Calculated properties

r2SCAN gives Al3 Ru1 Y10 (No. 194) an elastic constant (C11) of 79.1 GPa, an elastic constant (C12) of 40.6 GPa, an elastic constant (C13) of 38.0 GPa, an elastic constant (C33) of 98.6 GPa and an elastic constant (C44) of 33.2 GPa. r2SCAN gives As1 Ge1 Ir2 (No. 26) an electrons per atom (filled shells, As 4s) of 1.6, a band centre from the Fermi level (filled shells, As 4s) of -12.52 eV, an electrons per atom (filled shells, As 4p) of 3.3 and a band centre from the Fermi level (filled shells, As 4p) of -5.27 eV. r2SCAN gives Pd2 S2 Y7 (No. 44) an electrons outside the atoms per formula unit of 0.35. r2SCAN predicts that ytterbium selenite fluoride (No. 14) has a site moments (Yb) of 0.94 μB. r2SCAN predicts that Ca1 In9 Ni2 (No. 191) has a resistivity times mean free path along worst axis of 18.3 ×10⁻¹⁶ Ω m². r2SCAN gives B2 In5 Ir6 (No. 189) a colour CIELAB (L*) of 74, a colour CIELAB (a*) of -2, a colour CIELAB (b*) of 4 and a colour CIELAB (C*) of 5. r2SCAN+U predicts that Ca2 Mo1 O6 Y1 (No. 12) has an electron mass (at 3° from the normal to the bc plane) of 0.94 m_e, an electron mass (along b) of 1.5 m_e and an electron mass (at 3° from c) of 1.6 m_e. r2SCAN gives Ir1 O6 Sc1 Sr1 (No. 149) an elastic constant (C11) of 184 GPa, an elastic constant (C12) of 101 GPa, an elastic constant (C13) of 60.7 GPa, an elastic constant (C33) of 93.1 GPa, an elastic constant (C44) of 41.8 GPa and an elastic constant (C15) of -14.6 GPa. r2SCAN shifted to the HSE06 gap predicts that LiCuThS3 (Cmcm) has a refractive index at 589 nm (along a) of 2.71, a refractive index at 589 nm (along b) of 2.50 and a refractive index at 589 nm (along c) of 2.71. r2SCAN predicts that Y4PdIn3 (P4/mmm) has a volume of 25.2 Å³/atom. r2SCAN+U predicts that Mg4 Mn6 O15 Tl1 (No. 155) has an electron mass (in the ab plane) of 3.2 m_e and an electron mass (along c) of 1.9 m_e. r2SCAN predicts that Au1 Cu5 (No. 65) has an absorption of a small sphere in water (400 to 700 nm) of 28 μm²/μm³ and an absorption of a small sphere in water (700 to 1350 nm) of 1.5 μm²/μm³. r2SCAN predicts that In4 Mg1 Sr5 (No. 123) has an elastic constant (C11) of 40.5 GPa, an elastic constant (C12) of 22.2 GPa, an elastic constant (C13) of 23.0 GPa, an elastic constant (C33) of 38.4 GPa, an elastic constant (C44) of 29.9 GPa and an elastic constant (C66) of 28.5 GPa. r2SCAN predicts that Hf1 Ni2 Zr1 (No. 38) has a mean Bader charge (Hf) of 1.46 e, a mean Bader charge (Zr) of 1.47 e and a mean Bader charge (Ni) of -1.47 e. HSE06 predicts that Cs2 O6 Pu1 Sr2 (No. 12) has a calculated band gap of 2.67 eV. r2SCAN gives Ag1 O8 S2 Sc1 (No. 12) an elastic constant (C44) of 21.1 GPa, an elastic constant (C55) of 19.3 GPa, an elastic constant (C66) of 28.9 GPa, an elastic constant (C15) of 21.4 GPa, an elastic constant (C25) of 21.7 GPa and an elastic constant (C35) of 18.4 GPa. r2SCAN+U shifted to the HSE06 gap predicts that Ca4 Mn4 O11 (No. 4) has a refractive index at 589 nm (along a) of 2.54, a refractive index at 589 nm (along c) of 2.61 and a refractive index at 589 nm (along b) of 2.65. r2SCAN+rVV10 shifted to the HSE06 gap predicts that Rb3KPo2 (P-4m2) has a calculated onset above band gap of 0.21 eV, an onset of direct absorption at 10 per μm of 3.09 eV, a direct absorption at 589 nm of 0.00 per μm and an efficiency of an ideal solar cell 0.5 μm thick by direct absorption of 13.3 %. r2SCAN+U gives Ba1 F6 V1 (No. 2) a shear modulus of 19.6 GPa, a Young's modulus of 50.7 GPa, a Poisson ratio of 0.29, a density of 4.52 g/cm³, a hydrostatic bulk modulus of 39.9 GPa and a universal anisotropy index of 2.3. r2SCAN gives Cd2 Na2 O6 Te1 (No. 12) a bulk over shear modulus of 2.06, a longitudinal sound speed of 4.52 km/s, a transverse sound speed of 2.46 km/s, a mean sound speed of 2.74 km/s, a Debye temperature of 341 K and a minimum lattice thermal conductivity of 0.92 W/(m K). r2SCAN+rVV10 gives Se6 Tl2 Y2 Zr1 (No. 12) a mean Bader basin volume (Tl) of 31.3 Å³, a mean Bader basin volume (Y) of 15.1 Å³, a mean Bader basin volume (Zr) of 13.6 Å³ and a mean Bader basin volume (Se) of 35.2 Å³. r2SCAN predicts that ScFe3C (Pm-3m) has a field gradient Vzz (C) of 0.12 ×10²¹ V/m² and a field gradient's asymmetry (C) of 0.00. r2SCAN + spin-orbit coupling gives barium pyrophosphate (No. 1) a valence spin splitting of 0.00 meV and a conduction spin splitting of 0.00 meV. r2SCAN gives Au1 C1 Cu1 Sc2 (No. 123) a mean Bader charge (Sc) of 1.68 e, a mean Bader charge (Cu) of 0.10 e, a mean Bader charge (Au) of -1.68 e and a mean Bader charge (C) of -1.78 e.